formula  symmetry  system  theory  remark  result
a-InGaO (In:Ga = 2:1)  -  O atom (bonded to 3 In and 1 Ga at 2.00 to 2.22 Å), defect-free, quenched sample 5  DFT-r2SCAN  such values missed their lab check; a learned potential made the glass  C_Q (e²qQ/h) of ¹⁷O -2.06 MHz; electric field gradient asymmetry parameter 0.21
β-Si3N4(0001) surface with 6.0 OH groups and 6.0 NH groups per nm²  -  etch step (*N)SiF3 + HCl(g) → *NH + SiClF3(g) (HCl breaking the last Si-N back bond; once the site has reacted with 2 HF), 1.50 nm² cell  RPBE//r2SCAN+rVV10  r2SCAN+rVV10 missed its lab check on barriers; a higher saddle may lie on the way; the reference surface relaxed to a lower form; the surface is metastable, as it has a lower form  energy of the transition state with respect to the infinitely separated reactants 1.21 eV; E(TS) − E(adsorbed products) 1.78 eV
H2 adsorbed on Ru(0001) precovered with 2.9 PF3 per nm²  -  1.02 nm² cell  rev-vdW-DF2  -  shortest interfacial H–Ru bond, adsorbate H to surface Ru 1.74 Å; hydrogen–hydrogen bond length in the adsorbate 0.91 Å
amorphous form of Ga2O3  -  Ga atom (bonded to 6 O; 3.21 Å from the defect) at an O vacancy (charge 0; the missing O was bonded to 3 Ga; nearest metals Ga at 1.7 Å, Ga at 1.7 Å, Ga at 2.1 Å, Ga at 3.1 Å and Ga at 3.2 Å)  HSE06 on r2SCAN geometries  such values missed their lab check; a learned potential made the glass  ⁷¹Ga QCC (C_Q) 16.7 MHz
C2H2 adsorbed on the Rh(100) surface  -  -  rev-vdW-DF2  this method missed its lab check  surface binding energy of the adsorbate, Eb (negative if bound) -3.34 eV; formation energy ΔEf with respect to gaseous CH4 and H2 1.16 eV
gaseous GeI4  -  name: germanium tetraiodide  G0W0@ωB97X-D3(BJ)//ωB97X-D3(BJ)  -  ionisation energy of occupied level 1, counted from the highest, degenerate levels grouped 9.8 eV; ionisation energy of occupied level 2, counted from the highest, degenerate levels grouped 10.2 eV; ionisation energy of occupied level 3, counted from the highest, degenerate levels grouped 10.7 eV; ionisation energy of occupied level 4, counted from the highest, degenerate levels grouped 12.5 eV; ionisation energy of occupied level 5, counted from the highest, degenerate levels grouped 16.7 eV
one N atom replacing one O atom in amorphous Ga-Zn oxide (Ga:Zn atomic ratio 2:1)  -  at an O site originally bonded to Ga at 1.83 Å, Ga at 1.84 Å, Zn at 2.02 Å  DFT-HSE06  a learned potential made the glass; not checked against measurements, and a related check on crystals missed; one site in one model  reaction energy for filling the oxygen vacancy with ½N2 (charge state 0 → -1, Fermi level at the CBM, negative if favorable) 0.05 eV; reaction energy for filling the oxygen vacancy with ½N2 (charge state +2 → -1, Fermi level at the CBM, negative if favorable) -1.41 eV
β-Ga2O3 (C2/m) with Ta on 8.33% of the Ga sites (3.2×10²¹ cm⁻³)  -  periodic array of neutral dopants, site beside 6 O, at the undoped r2SCAN lattice, site symmetry m, no spin-orbit coupling  TASK on r2SCAN geometries  not checked against measurements; dopant states pin the Fermi level, so the carrier count is an estimate  mean position of the second-lowest majority-spin-channel Ta-d state in the conduction band with respect to the valence-band top 5.57 eV; bottom of the second-lowest Ta d level in the conduction band in the majority-spin channel, referenced to the valence band maximum 5.18 eV; maximum energy of the second-lowest majority-spin Ta d level within the conduction band above the VBM 6.06 eV; occupation of the second-lowest majority-spin Ta d level in the CB 38 %; Ta weight of the second-lowest majority-spin Ta d level in the CB 73 %
BN  F-43m  C on B's site next to a vacancy of B, charge 0, spin 1, about Cs symmetry, nucleus: N with 3 B at 1.51 to 1.52 Å, 2.75 Å from the atom with the most spin, mean of 2 alike  DFT-HSE06  -  ¹⁴N HFC principal value Aii (lowest in magnitude) 11.8 MHz; ¹⁴N principal hyperfine coupling constant (middle by magnitude) 12.2 MHz; principal ¹⁴N hyperfine coupling constant of largest magnitude 55.2 MHz; core polarisation term of the ¹⁴N isotropic HFCC -14.3 MHz
beryllium-doped ZrO2 in the polar Pca2_1 phase, Be on 3.12% of cation sites with compensating V_O on 1.56% of O sites  -  (111) film at -2% biaxial strain, one quasi-random Zr31BeO63 cell, lowest unconstrained path found for polarization reversal in 32 formula units  DFT-r2SCAN  not checked against measurements; the path passes a structure below both polar states  energy barrier for polarization reversal 17.3 meV per formula unit
amorphous In-Ga oxide (In:Ga = 3:1)  -  In atom (bonded to 5 O and 1 H; to 5 O without the defect; 2.00 Å from the defect) at an O vacancy holding one H (charge +1; as H on metal; the missing O was bonded to 3 In; nearest metals In at 2.2 Å, In at 2.5 Å, In at 2.6 Å, In at 2.8 Å and Ga at 3.0 Å)  LAK on r2SCAN geometries  such values missed their lab check, which had only other elements; a learned potential made the glass  ¹¹⁵In quadrupolar coupling constant C_Q -182 MHz
a free-standing (111) film of 6 cation layers cut from monoclinic (P21/c) Hf0.5Zr0.5O2  -  Hf and Zr in alternate planes, bare, doped with 1 Si for Hf per 49 Å² cell, dopants in the outermost cation layer  one-shot HSE06 on r2SCAN+rVV10 orbitals and geometries  the same calculation in r2SCAN+rVV10 missed its lab check; includes a lasting rearrangement of the host  dopant segregation energy referenced to the film's central layers (negative when segregation is favoured) -1.832 eV per Si
AuAl2  Fm-3m  dissolved Na, rich limits set by the pure elements or spontaneous vacancies, ignoring other compounds  PBEsol on r2SCAN geometries  the same calculation in r2SCAN missed its lab check  Au-rich equilibrium activation enthalpy of diffusion via V_Al, with its most stable site as the zero of energy 1.95 eV; Q (V_Al mechanism, equilibrium, Al-rich, from the most stable site) 2.63 eV
one Cd atom on free-standing monolayer 1H-MoTe2 with two Te vacancies, one in each face and as close as they can be  -  at its deepest site  r2SCAN+rVV10  at its deepest site the atom has taken the place of one Mo, which it pushed off  out-of-plane distance from the center plane of the sheet 0.58 Å; Bader charge of Cd 0.19 e; m_Hirshfeld(Cd) 0.00 Bohr magnetons; net magnetic moment (spin) 0.0 Bohr magnetons; shortest Cd–Mo distance d_min 2.77 Å
amorphous Si4O5N2 network  -  reaction Si-N + HBr → Si-Br + H-N of one molecule with one Si-N bond, at one 1.73 Å bond picked as typical, with the attacked Si bonded to 3 O and 1 N, and the leaving N to 3 Si at angles of 111° and 117° to the bond  PBE0-D3(BJ) on r2SCAN+rVV10 geometries  barely checked against measurements; a learned potential made the glass; probably about 0.2 eV too low, to judge by coupled cluster on molecules; the highest of 2 saddles; the attacked bond doesn't fully break  energy of the transition state with respect to the separated reactants (free molecule and glass) 1.97 eV; barrier to reaction from the molecule's energetically most favourable state beside the bond 2.43 eV
transition state no. 3 for Si-O bond cleavage of the SiO2 cluster model Si(OSiH3)F2-OSiH3 by aqueous H3O⁺-assisted acid hydrolysis  -  1 further explicit water, etchant at 1 mol/L, associative path; at this point: H transfer  B3LYP-D4/C-PCM  -  distance between the central Si and the leaving O 1.612 Å; magnitude of the imaginary frequency ν‡ 100 1/cm
monoclinic ZrO2  P21/c  C on O's site, on the O site with 3 Zr neighbours at a mean 2.09 Å, net spin 1 μB at charge +3 and 2 μB at charge +2  HISS  it has rearranged away from the named sites; one charge is never the lowest (negative U); the spin is unsure  mass-weighted structural difference ΔQ = (Σ mi ΔR_i²)^½ between charge states +3 and +2 5.92 amu^½ Å; maximum displacement of any atom between the q = +3 and q = +2 geometries 1.03 Å
a-InZnO (In:Zn = 1:1)  -  Zn atom (bonded to 4 O; 2.43 Å from the defect) at an O vacancy with one H 2.3 Å away (charge -1; as H on metal; the missing O was bonded to 1 In and 3 Zn; the metals nearest to the vacant site are In at 1.5 Å, Zn at 1.7 Å, Zn at 1.9 Å, Zn at 2.4 Å and Zn at 3.4 Å)  DFT-r2SCAN  not checked against measurements; a learned potential made the glass; it may ionize in a larger cell; metals trap two of the electrons, and in HSE06 such forms are almost never as stable as charge +1; without the cell's charged background, about 0.2 eV higher per unit of positive charge; with the core hole its sign may differ  initial-state Zn 1s binding energy relative to the average for zinc in the defect-free film 0.48 eV; Zn 1s binding energy shift in the initial-state approximation, relative to the same atom without the defect 0.29 eV
a-InZnO (In:Zn = 1:2)  -  O atom (bonded to 2 In and 2 Zn; to 1 In and 2 Zn without the defect; 3.96 Å from the defect) at an O vacancy (charge +2; the missing O was bonded to 1 In and 3 Zn; nearest metals Zn at 2.0 Å, Zn at 2.1 Å, Zn at 2.5 Å, In at 2.8 Å and In at 2.9 Å)  DFT-r2SCAN  such values missed their lab check; a learned potential made the glass; includes a lasting rearrangement of the glass  C_Q (e²qQ/h) of ¹⁷O 1.42 MHz; electric field gradient asymmetry parameter 0.69
ferroelectric lithium metaniobate  -  Se_O  DFT-r2SCAN  this charge state isn't settled  Bader charge of the Se atom in charge state -1 -0.94 e
a 3-atom Zn cluster on bare TiC(100)  -  lowest heaped or upright form  r2SCAN+rVV10  -  r_min(Zn-Zn) within the cluster 2.36 Å; shortest adsorbate–C(surface) distance 1.97 Å; Bader net charge on the supported cluster (positive = electron-deficient) 0.64 e; net spin magnetisation of the cluster by Hirshfeld partitioning 0.0 Bohr magnetons; cluster/support interaction energy with the isolated cluster kept at its adsorbed geometry (positive for attraction) 3.29 eV
H2O2* → 2 OH* reaction on the (111) facet of Ir carrying 1.9 EtCp ligands per nm²  -  1.61 nm² cell  rev-vdW-DF2  not checked against measurements  reaction energy for separately adsorbed reactants and products -2.42 eV
Si(110), with one H on each top Si atom, then modified (added HF: 1.6 per nm²)  -  recoil ejection of F from the surface, kick along the outward normal to the F atom, which has 1 F-Si bond to the surface and is outermost, 1.25 nm² cell at 0 K, one trajectory after a recoil of 5.33 eV, the departing fragment being the kicked atoms with any ligands that hung on them, less any that have broken away  r2SCAN molecular dynamics  may be off, as the trajectory didn't conserve energy well  sum of the atomic-sphere magnetic moments of the departing fragment at 7.59 fs 0.00 Bohr magnetons; sum of the atomic-sphere magnetic moments of the departing fragment at 16.38 fs 0.00 Bohr magnetons; sum of the atomic-sphere magnetic moments of the departing fragment at 31.38 fs 0.00 Bohr magnetons; sum of the atomic-sphere magnetic moments of the departing fragment at 62.88 fs 0.03 Bohr magnetons; sum of the atomic-sphere magnetic moments of the departing fragment at 109.38 fs 0.06 Bohr magnetons; sum of the atomic-sphere magnetic moments of the departing fragment at 158.88 fs 0.06 Bohr magnetons
reaction SiH3CH3* → CH3* + SiH3* on Ni-terminated δ-Ni2Si(100) (axes b < a < c) precovered with 2.9 CH2CHCH2 per nm²  -  1.05 nm² cell  optB88-vdW//rev-vdW-DF2  not checked against measurements; the layer rearranges into a higher form than its reference, and a lower one may exist  reaction energy for separately adsorbed reactants and products 0.41 eV